Au3Cu2 (R-3m); EAM (force field); softest optical mode frequency at q = 0 (negative if unstable) 34.49 cm-1
Sr₅Bi₂OTe (P4/mmm); DFT (PBEsol); softest optical mode frequency at q = 0 (negative if unstable) 35.85 cm-1